Within r2SCAN meta-GGA, monoclinic SrGa4O7 (space group No. 15) is found to have a r2SCAN-BTE κl ∥ a at 300 K of 4.38 W/(m K), a lattice thermal conductivity along the b axis at 300 K (BTE, r2SCAN) of 3.84 W/(m K), a c-axis lattice thermal conductivity at 300 K from the Boltzmann transport equation with r2SCAN of 6.34 W/(m K), a r2SCAN BTE mean free path Λ50 at 50% thermal conductivity accumulation at 300 K of 36.0 nm, an average LTC at 300 K excluding isotope scattering, from r2SCAN Boltzmann transport calculations of 4.89 W/(m K) and a 4ph scattering rate Γ_4ph normalised by the total rate for heat-carrying modes at 300 K (BTE with r2SCAN force constants) of 12.2 %.
Rb3BS3 (space group P21/c) was studied in r2SCAN meta-GGA, where its r2SCAN-BTE κl ∥ a at 300 K equals 0.38 W/(m K), its lattice thermal conductivity along the b axis at 300 K (BTE, r2SCAN) equals 0.55 W/(m K), its c-axis lattice thermal conductivity at 300 K from the Boltzmann transport equation with r2SCAN equals 0.44 W/(m K), its r2SCAN BTE mean free path Λ50 at 50% thermal conductivity accumulation at 300 K equals 10.0 nm, its average LTC at 300 K excluding isotope scattering, from r2SCAN Boltzmann transport calculations equals 0.46 W/(m K) and its 4ph scattering rate Γ_4ph normalised by the total rate for heat-carrying modes at 300 K (BTE with r2SCAN force constants) equals 14.2 %.
LaZn3As3 (space group Pnma) was studied in r2SCAN+rVV10, where its r2SCAN-BTE κl ∥ a at 300 K equals 1.41 W/(m K), its lattice thermal conductivity along the b axis at 300 K (BTE, r2SCAN) equals 3.17 W/(m K), its c-axis lattice thermal conductivity at 300 K from the Boltzmann transport equation with r2SCAN equals 1.74 W/(m K), its r2SCAN BTE mean free path Λ50 at 50% thermal conductivity accumulation at 300 K equals 35.2 nm, its average LTC at 300 K excluding isotope scattering, from r2SCAN Boltzmann transport calculations equals 2.12 W/(m K) and its 4ph scattering rate Γ_4ph normalised by the total rate for heat-carrying modes at 300 K (BTE with r2SCAN force constants) equals 7.3 %.
When MgTiO3 (R-3) is measured, the thermal conductivity is 7.53 W/(m K) (commercial dielectric ceramic grade). LiNbO3-type MgTiO3 (space group No. 161) was studied in r2SCAN meta-GGA, where its r2SCAN-BTE κl ∥ a at 300 K equals 12.75 W/(m K), its lattice thermal conductivity along the b axis at 300 K (BTE, r2SCAN) equals 12.75 W/(m K), its c-axis lattice thermal conductivity at 300 K from the Boltzmann transport equation with r2SCAN equals 12.20 W/(m K), its r2SCAN BTE mean free path Λ50 at 50% thermal conductivity accumulation at 300 K equals 31.2 nm, its average LTC at 300 K excluding isotope scattering, from r2SCAN Boltzmann transport calculations equals 12.72 W/(m K) and its 4ph scattering rate Γ_4ph normalised by the total rate for heat-carrying modes at 300 K (BTE with r2SCAN force constants) equals 4.0 %.
triclinic SrGeO3 (space group No. 2) was studied in r2SCAN meta-GGA, where its r2SCAN-BTE κl ∥ a at 300 K equals 1.96 W/(m K), its lattice thermal conductivity along the b axis at 300 K (BTE, r2SCAN) equals 2.07 W/(m K), its c-axis lattice thermal conductivity at 300 K from the Boltzmann transport equation with r2SCAN equals 2.18 W/(m K), its r2SCAN BTE mean free path Λ50 at 50% thermal conductivity accumulation at 300 K equals 30.6 nm, its average LTC at 300 K excluding isotope scattering, from r2SCAN Boltzmann transport calculations equals 2.16 W/(m K) and its 4ph scattering rate Γ_4ph normalised by the total rate for heat-carrying modes at 300 K (BTE with r2SCAN force constants) equals 6.5 %.
Within r2SCAN meta-GGA, CaGeTe2 (space group Pm) is found to have a r2SCAN-BTE κl ∥ a at 300 K of 3.05 W/(m K), a lattice thermal conductivity along the b axis at 300 K (BTE, r2SCAN) of 4.64 W/(m K), a c-axis lattice thermal conductivity at 300 K from the Boltzmann transport equation with r2SCAN of 2.32 W/(m K), a r2SCAN BTE mean free path Λ50 at 50% thermal conductivity accumulation at 300 K of 15.4 nm, an average LTC at 300 K excluding isotope scattering, from r2SCAN Boltzmann transport calculations of 3.42 W/(m K) and a 4ph scattering rate Γ_4ph normalised by the total rate for heat-carrying modes at 300 K (BTE with r2SCAN force constants) of 12.0 %.
tetragonal BeAl2SiN4 (space group No. 121) was studied in r2SCAN meta-GGA, where its r2SCAN-BTE κl ∥ a at 300 K equals 101.99 W/(m K), its lattice thermal conductivity along the b axis at 300 K (BTE, r2SCAN) equals 101.99 W/(m K), its c-axis lattice thermal conductivity at 300 K from the Boltzmann transport equation with r2SCAN equals 118.41 W/(m K), its r2SCAN BTE mean free path Λ50 at 50% thermal conductivity accumulation at 300 K equals 127.2 nm, its average LTC at 300 K excluding isotope scattering, from r2SCAN Boltzmann transport calculations equals 108.59 W/(m K) and its 4ph scattering rate Γ_4ph normalised by the total rate for heat-carrying modes at 300 K (BTE with r2SCAN force constants) equals 2.4 %.
Within r2SCAN meta-GGA, Ba2YInTe5 (space group Cmc21) is found to have a r2SCAN-BTE κl ∥ a at 300 K of 1.86 W/(m K), a lattice thermal conductivity along the b axis at 300 K (BTE, r2SCAN) of 0.57 W/(m K), a c-axis lattice thermal conductivity at 300 K from the Boltzmann transport equation with r2SCAN of 0.80 W/(m K), a r2SCAN BTE mean free path Λ50 at 50% thermal conductivity accumulation at 300 K of 19.4 nm, an average LTC at 300 K excluding isotope scattering, from r2SCAN Boltzmann transport calculations of 1.08 W/(m K) and a 4ph scattering rate Γ_4ph normalised by the total rate for heat-carrying modes at 300 K (BTE with r2SCAN force constants) of 8.8 %.
Within r2SCAN meta-GGA, dolomite-type SrSn(BO3)2 (space group R-3) is found to have a r2SCAN-BTE κl ∥ a at 300 K of 8.72 W/(m K), a lattice thermal conductivity along the b axis at 300 K (BTE, r2SCAN) of 8.72 W/(m K), a c-axis lattice thermal conductivity at 300 K from the Boltzmann transport equation with r2SCAN of 5.59 W/(m K), a r2SCAN BTE mean free path Λ50 at 50% thermal conductivity accumulation at 300 K of 42.9 nm, an average LTC at 300 K excluding isotope scattering, from r2SCAN Boltzmann transport calculations of 7.77 W/(m K) and a 4ph scattering rate Γ_4ph normalised by the total rate for heat-carrying modes at 300 K (BTE with r2SCAN force constants) of 7.4 %.
Within r2SCAN+rVV10, orthorhombic Y2TeS2 (space group No. 71) is found to have a r2SCAN-BTE κl ∥ a at 300 K of 5.40 W/(m K), a lattice thermal conductivity along the b axis at 300 K (BTE, r2SCAN) of 5.72 W/(m K), a c-axis lattice thermal conductivity at 300 K from the Boltzmann transport equation with r2SCAN of 3.62 W/(m K), a r2SCAN BTE mean free path Λ50 at 50% thermal conductivity accumulation at 300 K of 22.9 nm, an average LTC at 300 K excluding isotope scattering, from r2SCAN Boltzmann transport calculations of 4.97 W/(m K) and a 4ph scattering rate Γ_4ph normalised by the total rate for heat-carrying modes at 300 K (BTE with r2SCAN force constants) of 23.9 %.
NdScTe3 (space group Pnma) was studied in r2SCAN+rVV10 (remark: without scattering by electrons), where its r2SCAN-BTE κl ∥ a at 300 K equals 0.82 W/(m K), its lattice thermal conductivity along the b axis at 300 K (BTE, r2SCAN) equals 1.14 W/(m K), its c-axis lattice thermal conductivity at 300 K from the Boltzmann transport equation with r2SCAN equals 0.89 W/(m K), its average LTC at 300 K excluding isotope scattering, from r2SCAN Boltzmann transport calculations equals 0.96 W/(m K) and its r2SCAN Boltzmann-transport lattice thermal conductivity κl along the best-conducting direction at 300 K equals 1.14 W/(m K).
orthorhombic RbAlF4 (space group No. 59) was studied in r2SCAN meta-GGA, where its r2SCAN-BTE κl ∥ a at 300 K equals 3.90 W/(m K), its lattice thermal conductivity along the b axis at 300 K (BTE, r2SCAN) equals 4.00 W/(m K), its c-axis lattice thermal conductivity at 300 K from the Boltzmann transport equation with r2SCAN equals 1.05 W/(m K), its r2SCAN BTE mean free path Λ50 at 50% thermal conductivity accumulation at 300 K equals 2.5 nm, its average LTC at 300 K excluding isotope scattering, from r2SCAN Boltzmann transport calculations equals 2.99 W/(m K) and its 4ph scattering rate Γ_4ph normalised by the total rate for heat-carrying modes at 300 K (BTE with r2SCAN force constants) equals 17.1 %.
monoclinic Cd2UO5 (space group No. 15) was studied in r2SCAN meta-GGA, where its r2SCAN-BTE κl ∥ a at 300 K equals 1.69 W/(m K), its lattice thermal conductivity along the b axis at 300 K (BTE, r2SCAN) equals 1.39 W/(m K), its c-axis lattice thermal conductivity at 300 K from the Boltzmann transport equation with r2SCAN equals 1.14 W/(m K), its r2SCAN BTE mean free path Λ50 at 50% thermal conductivity accumulation at 300 K equals 3.4 nm, its average LTC at 300 K excluding isotope scattering, from r2SCAN Boltzmann transport calculations equals 1.41 W/(m K) and its 4ph scattering rate Γ_4ph normalised by the total rate for heat-carrying modes at 300 K (BTE with r2SCAN force constants) equals 22.4 %.
KPd2O3 (space group R-3m) was studied in r2SCAN meta-GGA, where its r2SCAN-BTE κl ∥ a at 300 K equals 11.20 W/(m K), its lattice thermal conductivity along the b axis at 300 K (BTE, r2SCAN) equals 11.20 W/(m K), its c-axis lattice thermal conductivity at 300 K from the Boltzmann transport equation with r2SCAN equals 2.82 W/(m K), its r2SCAN BTE mean free path Λ50 at 50% thermal conductivity accumulation at 300 K equals 29.7 nm, its average LTC at 300 K excluding isotope scattering, from r2SCAN Boltzmann transport calculations equals 8.76 W/(m K) and its 4ph scattering rate Γ_4ph normalised by the total rate for heat-carrying modes at 300 K (BTE with r2SCAN force constants) equals 12.1 %.
orthorhombic Y3CoO6 (space group No. 36) was studied in r2SCAN meta-GGA (remark: without scattering by spins), where its r2SCAN-BTE κl ∥ a at 300 K equals 3.37 W/(m K), its lattice thermal conductivity along the b axis at 300 K (BTE, r2SCAN) equals 2.91 W/(m K), its c-axis lattice thermal conductivity at 300 K from the Boltzmann transport equation with r2SCAN equals 4.87 W/(m K), its average LTC at 300 K excluding isotope scattering, from r2SCAN Boltzmann transport calculations equals 3.72 W/(m K) and its r2SCAN Boltzmann-transport lattice thermal conductivity κl along the best-conducting direction at 300 K equals 4.87 W/(m K).
chalcopyrite LiGaTe2 was studied in r2SCAN meta-GGA, where its r2SCAN-BTE κl ∥ a at 300 K equals 5.75 W/(m K), its lattice thermal conductivity along the b axis at 300 K (BTE, r2SCAN) equals 5.75 W/(m K), its c-axis lattice thermal conductivity at 300 K from the Boltzmann transport equation with r2SCAN equals 8.11 W/(m K), its r2SCAN BTE mean free path Λ50 at 50% thermal conductivity accumulation at 300 K equals 130.3 nm, its average LTC at 300 K excluding isotope scattering, from r2SCAN Boltzmann transport calculations equals 6.75 W/(m K) and its 4ph scattering rate Γ_4ph normalised by the total rate for heat-carrying modes at 300 K (BTE with r2SCAN force constants) equals 19.3 %.
Within r2SCAN meta-GGA, trigonal Ti4Al2CO (space group No. 164) (remark: without scattering by electrons; metallic, and in good metals electrons carry most of the heat; the lattice part leaves out scattering by electrons, so may be too high) is found to have a r2SCAN-BTE κl ∥ a at 300 K of 28.42 W/(m K), a lattice thermal conductivity along the b axis at 300 K (BTE, r2SCAN) of 28.42 W/(m K), a c-axis lattice thermal conductivity at 300 K from the Boltzmann transport equation with r2SCAN of 12.29 W/(m K), an average LTC at 300 K excluding isotope scattering, from r2SCAN Boltzmann transport calculations of 24.70 W/(m K) and a r2SCAN Boltzmann-transport lattice thermal conductivity κl along the best-conducting direction at 300 K of 28.42 W/(m K).
monoclinic Ge2SiS6 (space group No. 15) was studied in r2SCAN+rVV10, where its r2SCAN-BTE κl ∥ a at 300 K equals 2.14 W/(m K), its lattice thermal conductivity along the b axis at 300 K (BTE, r2SCAN) equals 1.80 W/(m K), its c-axis lattice thermal conductivity at 300 K from the Boltzmann transport equation with r2SCAN equals 1.64 W/(m K), its r2SCAN BTE mean free path Λ50 at 50% thermal conductivity accumulation at 300 K equals 17.4 nm, its average LTC at 300 K excluding isotope scattering, from r2SCAN Boltzmann transport calculations equals 1.90 W/(m K) and its 4ph scattering rate Γ_4ph normalised by the total rate for heat-carrying modes at 300 K (BTE with r2SCAN force constants) equals 23.9 %.
Within r2SCAN+rVV10, rhombohedral ZnGa4As4S (space group No. 160) is found to have a r2SCAN-BTE κl ∥ a at 300 K of 24.66 W/(m K), a lattice thermal conductivity along the b axis at 300 K (BTE, r2SCAN) of 24.66 W/(m K), a c-axis lattice thermal conductivity at 300 K from the Boltzmann transport equation with r2SCAN of 19.58 W/(m K), a r2SCAN BTE mean free path Λ50 at 50% thermal conductivity accumulation at 300 K of 241.6 nm, an average LTC at 300 K excluding isotope scattering, from r2SCAN Boltzmann transport calculations of 23.43 W/(m K) and a 4ph scattering rate Γ_4ph normalised by the total rate for heat-carrying modes at 300 K (BTE with r2SCAN force constants) of 10.1 %.
hexagonal NaBeSb (space group No. 194) was studied in r2SCAN+rVV10, where its r2SCAN-BTE κl ∥ a at 300 K equals 10.60 W/(m K), its lattice thermal conductivity along the b axis at 300 K (BTE, r2SCAN) equals 10.60 W/(m K), its c-axis lattice thermal conductivity at 300 K from the Boltzmann transport equation with r2SCAN equals 1.69 W/(m K), its r2SCAN BTE mean free path Λ50 at 50% thermal conductivity accumulation at 300 K equals 36.2 nm, its average LTC at 300 K excluding isotope scattering, from r2SCAN Boltzmann transport calculations equals 7.70 W/(m K) and its 4ph scattering rate Γ_4ph normalised by the total rate for heat-carrying modes at 300 K (BTE with r2SCAN force constants) equals 24.0 %.
Al2GeSe (space group I-42d) was studied in r2SCAN meta-GGA, where its r2SCAN-BTE κl ∥ a at 300 K equals 22.91 W/(m K), its lattice thermal conductivity along the b axis at 300 K (BTE, r2SCAN) equals 22.91 W/(m K), its c-axis lattice thermal conductivity at 300 K from the Boltzmann transport equation with r2SCAN equals 21.62 W/(m K), its r2SCAN BTE mean free path Λ50 at 50% thermal conductivity accumulation at 300 K equals 226.8 nm, its average LTC at 300 K excluding isotope scattering, from r2SCAN Boltzmann transport calculations equals 23.91 W/(m K) and its 4ph scattering rate Γ_4ph normalised by the total rate for heat-carrying modes at 300 K (BTE with r2SCAN force constants) equals 9.3 %.
Within r2SCAN+rVV10, Mg2HgTe3 (space group Cc) is found to have a r2SCAN-BTE κl ∥ a at 300 K of 1.25 W/(m K), a lattice thermal conductivity along the b axis at 300 K (BTE, r2SCAN) of 1.05 W/(m K), a c-axis lattice thermal conductivity at 300 K from the Boltzmann transport equation with r2SCAN of 1.27 W/(m K), a r2SCAN BTE mean free path Λ50 at 50% thermal conductivity accumulation at 300 K of 77.5 nm, an average LTC at 300 K excluding isotope scattering, from r2SCAN Boltzmann transport calculations of 1.20 W/(m K) and a 4ph scattering rate Γ_4ph normalised by the total rate for heat-carrying modes at 300 K (BTE with r2SCAN force constants) of 25.0 %.
Cu2Ga2SeS3 (space group C2) was studied in r2SCAN meta-GGA, where its r2SCAN-BTE κl ∥ a at 300 K equals 9.32 W/(m K), its lattice thermal conductivity along the b axis at 300 K (BTE, r2SCAN) equals 8.37 W/(m K), its c-axis lattice thermal conductivity at 300 K from the Boltzmann transport equation with r2SCAN equals 9.28 W/(m K), its r2SCAN BTE mean free path Λ50 at 50% thermal conductivity accumulation at 300 K equals 181.1 nm, its average LTC at 300 K excluding isotope scattering, from r2SCAN Boltzmann transport calculations equals 9.15 W/(m K) and its 4ph scattering rate Γ_4ph normalised by the total rate for heat-carrying modes at 300 K (BTE with r2SCAN force constants) equals 12.0 %.
Within r2SCAN+rVV10, defect chalcopyrite CdAl2Se4 (space group I-4) is found to have a r2SCAN-BTE κl ∥ a at 300 K of 4.80 W/(m K), a lattice thermal conductivity along the b axis at 300 K (BTE, r2SCAN) of 4.80 W/(m K), a c-axis lattice thermal conductivity at 300 K from the Boltzmann transport equation with r2SCAN of 4.92 W/(m K), a r2SCAN BTE mean free path Λ50 at 50% thermal conductivity accumulation at 300 K of 95.3 nm, an average LTC at 300 K excluding isotope scattering, from r2SCAN Boltzmann transport calculations of 4.93 W/(m K) and a 4ph scattering rate Γ_4ph normalised by the total rate for heat-carrying modes at 300 K (BTE with r2SCAN force constants) of 9.5 %.
orthorhombic GeSe2 (space group No. 43) was studied in r2SCAN+rVV10, where its r2SCAN-BTE κl ∥ a at 300 K equals 0.59 W/(m K), its lattice thermal conductivity along the b axis at 300 K (BTE, r2SCAN) equals 0.50 W/(m K), its c-axis lattice thermal conductivity at 300 K from the Boltzmann transport equation with r2SCAN equals 0.25 W/(m K), its r2SCAN BTE mean free path Λ50 at 50% thermal conductivity accumulation at 300 K equals 3.5 nm, its average LTC at 300 K excluding isotope scattering, from r2SCAN Boltzmann transport calculations equals 0.46 W/(m K) and its 4ph scattering rate Γ_4ph normalised by the total rate for heat-carrying modes at 300 K (BTE with r2SCAN force constants) equals 29.5 %.
Within r2SCAN+rVV10, ThNiSn (space group F-43m) is found to have a r2SCAN-BTE κl ∥ a at 300 K of 7.04 W/(m K), a lattice thermal conductivity along the b axis at 300 K (BTE, r2SCAN) of 7.04 W/(m K), a c-axis lattice thermal conductivity at 300 K from the Boltzmann transport equation with r2SCAN of 7.04 W/(m K), a r2SCAN BTE mean free path Λ50 at 50% thermal conductivity accumulation at 300 K of 31.0 nm, an average LTC at 300 K excluding isotope scattering, from r2SCAN Boltzmann transport calculations of 7.15 W/(m K) and a 4ph scattering rate Γ_4ph normalised by the total rate for heat-carrying modes at 300 K (BTE with r2SCAN force constants) of 7.0 %.
orthorhombic Ba2CdTe3 (space group No. 62) was studied in r2SCAN+rVV10, where its r2SCAN-BTE κl ∥ a at 300 K equals 0.94 W/(m K), its lattice thermal conductivity along the b axis at 300 K (BTE, r2SCAN) equals 1.37 W/(m K), its c-axis lattice thermal conductivity at 300 K from the Boltzmann transport equation with r2SCAN equals 0.80 W/(m K), its r2SCAN BTE mean free path Λ50 at 50% thermal conductivity accumulation at 300 K equals 18.3 nm, its average LTC at 300 K excluding isotope scattering, from r2SCAN Boltzmann transport calculations equals 1.05 W/(m K) and its 4ph scattering rate Γ_4ph normalised by the total rate for heat-carrying modes at 300 K (BTE with r2SCAN force constants) equals 8.7 %.
CuCd2InS4 (space group I-42m) was studied in r2SCAN meta-GGA, where its r2SCAN-BTE κl ∥ a at 300 K equals 8.00 W/(m K), its lattice thermal conductivity along the b axis at 300 K (BTE, r2SCAN) equals 8.00 W/(m K), its c-axis lattice thermal conductivity at 300 K from the Boltzmann transport equation with r2SCAN equals 7.90 W/(m K), its r2SCAN BTE mean free path Λ50 at 50% thermal conductivity accumulation at 300 K equals 174.0 nm, its average LTC at 300 K excluding isotope scattering, from r2SCAN Boltzmann transport calculations equals 8.07 W/(m K) and its 4ph scattering rate Γ_4ph normalised by the total rate for heat-carrying modes at 300 K (BTE with r2SCAN force constants) equals 21.9 %.
Cs2MnTe2 (space group Ibam) was studied in r2SCAN meta-GGA (remark: without scattering by spins), where its r2SCAN-BTE κl ∥ a at 300 K equals 0.48 W/(m K), its lattice thermal conductivity along the b axis at 300 K (BTE, r2SCAN) equals 0.40 W/(m K), its c-axis lattice thermal conductivity at 300 K from the Boltzmann transport equation with r2SCAN equals 1.02 W/(m K), its average LTC at 300 K excluding isotope scattering, from r2SCAN Boltzmann transport calculations equals 0.64 W/(m K) and its r2SCAN Boltzmann-transport lattice thermal conductivity κl along the best-conducting direction at 300 K equals 1.02 W/(m K).
Within r2SCAN meta-GGA, BaTa2O6 (space group Cmcm) is found to have a r2SCAN-BTE κl ∥ a at 300 K of 5.62 W/(m K), a lattice thermal conductivity along the b axis at 300 K (BTE, r2SCAN) of 1.69 W/(m K), a c-axis lattice thermal conductivity at 300 K from the Boltzmann transport equation with r2SCAN of 1.70 W/(m K), a r2SCAN BTE mean free path Λ50 at 50% thermal conductivity accumulation at 300 K of 7.0 nm, an average LTC at 300 K excluding isotope scattering, from r2SCAN Boltzmann transport calculations of 3.01 W/(m K) and a 4ph scattering rate Γ_4ph normalised by the total rate for heat-carrying modes at 300 K (BTE with r2SCAN force constants) of 10.4 %.
tetragonal Ag2BeSnTe4 (space group No. 121) was studied in r2SCAN meta-GGA (remark: without scattering by electrons), where its r2SCAN-BTE κl ∥ a at 300 K equals 2.38 W/(m K), its lattice thermal conductivity along the b axis at 300 K (BTE, r2SCAN) equals 2.38 W/(m K), its c-axis lattice thermal conductivity at 300 K from the Boltzmann transport equation with r2SCAN equals 1.73 W/(m K), its average LTC at 300 K excluding isotope scattering, from r2SCAN Boltzmann transport calculations equals 2.18 W/(m K) and its r2SCAN Boltzmann-transport lattice thermal conductivity κl along the best-conducting direction at 300 K equals 2.38 W/(m K).
Within r2SCAN+rVV10, monoclinic ordered CuInSe1.5S0.5 (space group No. 5) is found to have a r2SCAN-BTE κl ∥ a at 300 K of 7.34 W/(m K), a lattice thermal conductivity along the b axis at 300 K (BTE, r2SCAN) of 6.78 W/(m K), a c-axis lattice thermal conductivity at 300 K from the Boltzmann transport equation with r2SCAN of 6.94 W/(m K), a r2SCAN BTE mean free path Λ50 at 50% thermal conductivity accumulation at 300 K of 245.7 nm, an average LTC at 300 K excluding isotope scattering, from r2SCAN Boltzmann transport calculations of 7.05 W/(m K) and a 4ph scattering rate Γ_4ph normalised by the total rate for heat-carrying modes at 300 K (BTE with r2SCAN force constants) of 18.7 %.